PBEsol predicts that Al3GaN2P2 [Pm] has a ⟨dNN⟩ for Ga of 2.029 angstrom and a ⟨dNN⟩ for Al of 1.916 angstrom.